First-principles data

With r²SCAN-D4//ωB97X-D3(BJ), we obtain for NbBr5 + SiH(CH3)3 → NbHBr4 + SiBr(CH3)3 (gas-phase ligand exchange) (remark: not checked against measurements) an enthalpy barrier at 298 K with respect to the free reactants on the singlet potential energy surface of 43.1 kJ/mol.